Calculated properties

1. atomic Cl adsorbed on Si-terminated Mo3Si(110) precovered with 4.4 Cl per nm², 1.35 nm² cell: optB88-vdW//rev-vdW-DF2 (remark: the same calculation in rev-vdW-DF2 missed its lab check on clean surfaces) adsorption energy (negative if bound) -3.39 eV, change in adsorption energy from the clean surface (positive if weaker) -0.08 eV
2. Al7BN8 (Cm), Pt on B's site, an ordered alloy: r²SCAN with HSE06 band edges (remark: spin-orbit coupling matters here, and is left out; less sure for a partly filled d or f shell; the host's gap may be too narrow) transition level above valence band (-1/-2) 3.21 eV, transition level below conduction band (-1/-2) 1.87 eV, transition level above valence band (-2/-3) 4.00 eV, transition level below conduction band (-2/-3) 1.09 eV
3. O3 adsorbed on α-quartz SiO2(0001) with 9.7 F per nm², coverage 0.70 per nm², intact: r²SCAN+rVV10 net Bader charge on the adsorbate 0.01 e, vacuum level shift on adsorption -0.17 eV
4. clean titanium (0001) surface, ordered monolayer of the carboxylic acid C9H18O2 (R-COOH → RCOO* + ½ H2, R = octyl), grafting density 3.85 molecules/nm², 2 per simulation cell: rev-vdW-DF2 (remark: this kind of calculation missed its lab check; r2SCAN+rVV10's magnetism here may be an artefact; such tilts were far too large; a carboxylate has bent over, and binds through its carbon too; without spin, though the layer may be magnetic) mean tilt of the tails from the surface normal 46 degrees
5. gaseous Ru(OOH)Cl3: r²SCAN-D4//ωB97X-D3(BJ) energy of the triplet relative to the singlet 4.4 kJ/mol
6. amorphous multicomponent oxide with In, Ga and Zn cations in a mole ratio of 4:2:3, O atom (neighbours Ga at 1.85 Å (which has 5 O), Zn at 1.89 Å (4 O), Ga at 1.89 Å (4 O)), defect-free quenched configuration #6, spectral broadening 1 eV, measured ZnO peak used as the energy calibration standard: r²SCAN with a full core hole (remark: such values missed their lab check; a learned potential made the glass) onset of the O K-edge absorption (where the cross-section reaches 0.25 Mb) 532.64 eV, centroid of the O K-edge absorption (over 528 to 548 eV) 538.69 eV, peak energy of the O K-edge absorption (1st of 2 peaks) 535.1 eV, peak energy of the O K-edge absorption (2nd of 2 peaks) 538.2 eV
7. Cu substituting for Ti at the Σ13 (510)[001] symmetric tilt grain boundary in rock-salt TiN, solute coverage of one atom per 0.91 nm²: GGA-PBEsol (remark: not checked against measurements; the solute relaxes over 1 Å off that site) segregation energy from a substitutional site in bulk TiN (negative if bound) (most stable site) -0.73 eV
8. oxygen interstitial close to the amorphous HfO2/amorphous InGa3Zn2O8 interface, 1.0 Å into the amorphous InGa3Zn2O8 from interface 2, bonded to 1 Hf + 1 In + 2 O at charge +2, bonded to 2 Hf + 1 In at charge -2, Fermi level at the VBM of amorphous InGa3Zn2O8, against O2 molecules: r²SCAN (remark: one site in one model; not checked against measurements) formation energy (charge +1) 0.21 eV, formation energy (charge 0) 0.40 eV